{"formula": "rhombohedral MgTe₆O₁₃", "sg": "R3̄, No. 148", "xc": "DFT-r2SCAN", "hole effective mass in the ab plane [m_0]": 4.3, "hole effective mass along c [m_0]": 9.3}
{"formula": "monoclinic Th₄Sb₂AsP", "sg": "P2/m, No. 10", "xc": "r2SCAN+rVV10", "worst-axis ρ_0λ [×10⁻¹⁶ Ω m²]": 69.4}
{"formula": "Rb2NaAmCl6", "sg": "C2/m", "xc": "r2SCAN+rVV10", "Am-site μ_spin magnitude (incl. SOC) [μB]": 5.54}
{"formula": "triclinic As₂Se₂Cl", "sg": "P1̄, No. 2", "xc": "r2SCAN+rVV10", "Cl-site V_zz [×10²¹ V/m²]": 25.1, "η_Q(Cl)": 0.06, "absolute value of eQV_zz/h at the chlorine nucleus [MHz]": 49.6, "maximum chlorine nuclear quadrupole resonance (NQR) frequency [MHz]": 24.8}